Calculated properties

| Crystal | Symmetry | Theory | Remark | Result |
|---|---|---|---|---|
| NbVS$_{2}$ | Pnma | r2SCAN meta-GGA | - | density of states at the Fermi level 0.21 per eV per atom |
| TiFe2Pt | P4/mmm | r2SCAN meta-GGA | - | net spin moment 0.96 μB per atom |
| Ni$_{7}$Ir$_{3}$Si$_{4}$ | C2/m | r2SCAN meta-GGA | - | D(E$_{F}$) with spin-orbit interaction 0.57 per eV per atom; SOC-corrected cohesive energy 5.37 eV/atom |
| Ag$_{4}$RhF$_{7}$ | F-43m | r2SCAN meta-GGA | - | slope of E$_{g}$ versus pressure 14.0 meV/GPa; theoretical dE_g/d ln V -0.93 eV; theoretical a$_{V}$ (lowest direct gap) -0.93 eV; hydrostatic bulk modulus 66.4 GPa |
| Sc$_{3}$O$_{2}$S$_{2}$ | C2/m | r2SCAN meta-GGA | - | first-neighbor distance r(Sc–O) 2.07 Å; first-neighbor distance r(Sc–S) 2.59 Å |
| YCu$_{2}$O$_{4}$ | I4$_{1}$/a | r2SCAN meta-GGA | With all its spins parallel, the crystal lies 28 meV per spin above this order in r2SCAN, which is far more than in the model. So its spins don't follow the model, and none of these values can be relied on | site-averaged Cu spin moment (incl. induced contributions) 0.99 Bohr magnetons |
| Sc$_{2}$MgS | R3m | r2SCAN meta-GGA | - | orbital-resolved DOS at E$_{F}$ for Sc 3d (eV⁻¹ per Sc atom) 1.11; orbital-resolved DOS at E$_{F}$ for S 3p (eV⁻¹ per S atom) 0.062 |
| LaHfFe10 | Pmmm | r2SCAN meta-GGA | - | D(E$_{F}$) with spin-orbit interaction 0.67 per eV per atom; SOC-corrected cohesive energy 4.59 eV/atom |
| Sr5CaZn6 | Cmmm | r2SCAN meta-GGA | - | first-neighbor distance r(Ca–Zn) 3.24 Å; first-neighbor distance r(Sr–Zn) 3.27 Å |
| SrCrAsO$_{6}$ | P312 | r²SCAN+U | - | θ$_{CW}$ -0.088 K |
| Ce$_{2}$Co$_{3}$Ge$_{5}$ | Ibam | r2SCAN meta-GGA | - | density of states at the Fermi level 0.67 per eV per atom |
| Sr$_{2}$Cu$_{4}$AuSb$_{3}$ | P-4m2 | r2SCAN meta-GGA | - | orbital-resolved DOS at E$_{F}$ for Sr 4d (eV⁻¹ per Sr atom) 0.21; orbital-resolved DOS at E$_{F}$ for Cu 3d (eV⁻¹ per Cu atom) 0.11; orbital-resolved DOS at E$_{F}$ for Au 5d (eV⁻¹ per Au atom) 0.067; orbital-resolved DOS at E$_{F}$ for Sb 5s (eV⁻¹ per Sb atom) 0.019; orbital-resolved DOS at E$_{F}$ for Sb 5p (eV⁻¹ per Sb atom) 0.41 |